PET-OMat-S+D3(BJ) (machine-learned potential) predicts that monoclinic S5 Se5 Sn3 Ti2 (space group Cm, monoclinic) (+1.5% biaxial strain in the (001) plane) has an atomic volume of 22.7 Å^3/atom.